PBEsol predicts that Mg₃NbIr₄ (space group P4/mmm) has a mean atomic volume of 15 Å3/atom.
PBEsol gives Sr₂MnHgO₂Se₂ (space group Cm) a harmonic mean of the directional hole effective masses of 3.124 m₀, a Hill-averaged shear modulus GH of 22.33 GPa, a Young's modulus E in the Hill approximation of 59.31 GPa, a maximum zone-centre vibrational frequency of the computational cell of 589.4 cm⁻¹, a largest atomic spin magnetic moment of 3.582 Bohr magnetons and a νH of 0.328.
optB88-vdW predicts that TiMoSiC₃ (space group P3m1) has a ΔHf of 0.0 eV/atom.
PBEsol gives Ti4GaC2Se (space group P-6m2) a ΔHf of -1.0 eV/atom.
MACE-MPA-0 (machine-learned potential) predicts that orthorhombic nickel monogermanide (-3% biaxial strain in the (001) plane, other dimensions held) (remark: without LO-TO splitting) has a highest optical phonon frequency at Γ of 289 cm⁻¹.
GW (G0W0@HSE06) predicts that In4P2AsSb (space group I-4) has a calculated bandgap energy of 0.8 eV.
LDA+U predicts that La6GaFeO2 (space group Fm-3m) (remark: not the ground state) has a near-Fermi-level density of states (DOS, window half-width ≈ 0.4 eV) of 0.964 states/eV per atom, a spin polarization P close to the Fermi level of -23.36 % and a largest atomic spin magnetic moment of 3.752 Bohr magnetons.
PET-OMat-S (machine-learned potential) gives ordered Mg₀.₅Hg₀.₅SnAs₂ (space group I4̄) a lowest ω_opt(Γ) (< 0 if imaginary) of 34.75 cm⁻¹, a directionally averaged lattice thermal conductivity κL at 300 K of 2.452 W/(m K), a lattice contribution to the thermal conductivity normal to the c axis at 300 K of 2.605 W/(m K), a lattice thermal conductivity in the c direction at 300 K of 2.147 W/(m K) and a lattice thermal conductivity (κxx + κyy + κzz)/3 at 300 K with one isotope per element of 2.473 W/(m K).